{"formula": "ordered Hf0.5Zr0.5N", "sg": "P-6m2", "case": "(0001) in-plane biaxial strain of -1.5%", "xc": "r2SCAN meta-GGA", "density of states within about 0.4 eV of the Fermi energy [states/eV per atom]": 0.263}